| formula | symmetry | method | result |
|---|---|---|---|
| BaSc8As4Se6 | P21/m, no. 11 | r2SCAN | density ρ 4.70 g cm⁻³; formation energy ΔEcp relative to the most competing phases 16 meV atom⁻¹; atomization energy per atom 5.06 eV atom⁻¹; total density of states (TDOS) at EF 0.26 per eV per atom |
| Al2VS4 | Pnma, no. 62 | r²SCAN+rVV10 | density ρ 3.01 g cm⁻³; formation energy ΔEcp relative to the most competing phases -9 meV atom⁻¹; atomization energy per atom 4.82 eV atom⁻¹ |
| Li2Zn6Al15TaO32 | R-3m, no. 166 | r2SCAN | density ρ 4.67 g cm⁻³; atomization energy per atom 5.83 eV atom⁻¹ |
| LaNiSn3 | Cmmm, no. 65 | r2SCAN | density ρ 7.53 g cm⁻³; formation energy ΔEcp relative to the most competing phases -26 meV atom⁻¹; atomization energy per atom 4.26 eV atom⁻¹; total density of states (TDOS) at EF 0.31 per eV per atom |
| RaIrGa4 | Pmma, no. 51 | PBEsol | density ρ 8.99 g cm⁻³; total density of states (TDOS) at EF 0.35 per eV per atom |
| BaY2Sn2Se | Pmmn, no. 59 | r²SCAN+rVV10 | density ρ 5.87 g cm⁻³; formation energy ΔEcp relative to the most competing phases 46 meV atom⁻¹; atomization energy per atom 4.77 eV atom⁻¹; total density of states (TDOS) at EF 0.40 per eV per atom |
| Na2Pd5AlI2Br2 | I4/mmm, no. 139 | r2SCAN | density ρ 5.95 g cm⁻³; formation energy ΔEcp relative to the most competing phases 28 meV atom⁻¹; atomization energy per atom 3.49 eV atom⁻¹; total density of states (TDOS) at EF 0.14 per eV per atom |
| orthorhombic antiperovskite Sr3SiO | - | r²SCAN+rVV10 | density ρ 4.02 g cm⁻³; formation energy ΔEcp relative to the most competing phases -24 meV atom⁻¹; atomization energy per atom 4.23 eV atom⁻¹ |
| BaSrSc6Ti2Os6Sb2 | Pmm2, no. 25 | r2SCAN | density ρ 8.62 g cm⁻³; formation energy ΔEcp relative to the most competing phases 15 meV atom⁻¹; atomization energy per atom 5.78 eV atom⁻¹; total density of states (TDOS) at EF 0.43 per eV per atom |
| ZnAlON | Pmc21, no. 26 | r2SCAN | density ρ 4.61 g cm⁻³; formation energy ΔEcp relative to the most competing phases -10 meV atom⁻¹; atomization energy per atom 4.87 eV atom⁻¹ |
| Hg7Te | P-4m2, no. 115 | r²SCAN+rVV10 | density ρ 11.79 g cm⁻³; atomization energy per atom 0.93 eV atom⁻¹; total density of states (TDOS) at EF 0.30 per eV per atom |
| LiIn5Se4S4 | P-42m, no. 111 | r²SCAN+rVV10 | density ρ 4.64 g cm⁻³; formation energy ΔEcp relative to the most competing phases 39 meV atom⁻¹; atomization energy per atom 3.51 eV atom⁻¹ |